First-principles data

* LaYH<sub>2</sub>I<sub>4</sub> (No. 12): rVV10 calculated band-gap energy 2.6 eV
* VTe<sub>2</sub> (No. 160), at a pressure of 1.5 GPa: DFT (LDA) (remark: doubtful: differences from other cells or methods may come from unequal k-meshes, smearings or other settings) electronic density of states near the Fermi level (within about 0.2 eV) 0.866 states/eV per atom, spin polarization near the Fermi level -18.32 %, highest spin moment of any atom 0.481 μ_B